Calculated properties

| Formula | Symmetry | Functional | Result |
|---|---|---|---|
| scandium monoselenide | P63/mmc | r2SCAN meta-GGA | elastic shear modulus 44.9 GPa; E 114 GPa; Poisson coefficient 0.27; volumetric mass density 4.97 g/cc; bulk modulus B 83.2 GPa; elastic anisotropy (universal index) 0.05 |
| V2CuAl3 | P63/mmc | r2SCAN meta-GGA | formation enthalpy -0.32 eV/atom |
| V5Si2P | I4/mcm | r2SCAN meta-GGA | free-carrier plasma energy without interband screening 3.90 eV; lowest plasmon excitation energy 21.06 eV; solar absorptivity of the opaque material 41 %; fraction of daylight transmitted by a 10-nm-thick film 22 %; hyperbolic bandwidth 0.00 eV; mean imaginary part of the interband dielectric function from 800 to 2500 nm 39 |
| CsPbCl5 | Immm | r2SCAN+rVV10 | b-axis hole mass mh,b 2.5 mₑ; hole effective mass along the a axis 3.7 mₑ; c-axis hole effective mass 28 mₑ |
| Hf4InC3 | P63/mmc | r2SCAN meta-GGA | volume-normalized absorption cross section of a small nanosphere in water (400–700 nm) 15 μm²/μm³; volume-normalized absorption cross section of a small nanosphere in water (700–1350 nm) 5.6 μm²/μm³ |
| La3Rh2Pd2Ge4 | Immm | r2SCAN meta-GGA | imaginary dielectric function ε2 (interband only) at 0.5 eV 41; imaginary dielectric function ε2 (interband only) at 0.75 eV 39; imaginary dielectric function ε2 (interband only) at 1 eV 37; imaginary dielectric function ε2 (interband only) at 1.25 eV 21; imaginary dielectric function ε2 (interband only) at 1.5 eV 16; imaginary dielectric function ε2 (interband only) at 2 eV 11 |
| Pr2Te4O11 | C2/c | r2SCAN meta-GGA | n(O 2p) per atom summed over filled states 5.0; barycentre of the filled part of the O 2p band referenced to the valence band edge Ev -2.43 eV |
| Nb3WSe2S6 | Imm2 | r2SCAN+rVV10 | C11 194 GPa; C12 9.9 GPa; C13 57.9 GPa; C22 44.0 GPa; C23 10.9 GPa; C33 195 GPa |